Computed values

hydroxylated monoclinic HfO2(-111), with 2.3 terminal OH and 2.3 bridging OH per nm², reaction O-H* + GeBr4 → O-GeBr3* + HBr (first ligand exchange), 1.31 nm² cell by RPBE//r2SCAN+rVV10 (remark: not checked against measurements) => energy of the separated products relative to the separated reactants for the best site identified 0.75 eV
hydrogen loss from adsorbed CH3CH2OH (CH3CH2OH* → CH2CH2OH* + H*) on the Rh(111) slab carrying 1.9 preadsorbed C5H4Me groups per nm², 1.57 nm² cell by RPBE//rev-vdW-DF2 (remark: not checked against measurements) => ΔE_r (each adsorbed species calculated separately) 0.45 eV